compound  space group  case  functional  result
trigonal VZrHfTe6  P3m1  +1.5% uniaxial strain along [1-100]  DFT-LDA  magnetization M 0.13 μB per atom
tetragonal NiCoRuSi6  I4mm  at 3 GPa  optB86b-vdW  mean density of states in a window of roughly ±0.2 eV centred on E_F 0.361 states/eV per atom
cubic Ga4N  Pm-3m  on the lattice of Ni4N  PET-OMat-S (machine-learned potential)  frequency of the lowest Γ-point optical mode (negative values denote imaginary frequencies) -95.87 cm-1
monoclinic NbInP2I2  P2/m  -  PBE+D3(BJ)  formation energy from the elements -0.13 eV/atom
orthorhombic TiHf2SiO8  Cmm2  +2% biaxial strain in the (100) plane  DFT (PBE)  longest Si–X distance (X = first-shell neighbor) 1.986 Å; strain perpendicular to the (100) plane -0.649 %
monoclinic ordered Si2.5Ge0.5N4  Cc  -0.8% uniaxial strain along [100]  PET-MAD-S 1.6 (machine-learned potential)  strain energy per atom 0.701 meV atom⁻¹; uniaxial normal stress (compression negative) -2.588 GPa
KInSe2  I-42d  -2% biaxial strain in the (001) plane  PBEsol+D3(BJ)  orientationally averaged effective hole mass (harmonic average) 0.710 mₑ
tetragonal Ag3LaBa2O6  P4/mmm  -  SevenNet-0 (machine-learned potential)  average volume per atom 18.4 Å³/atom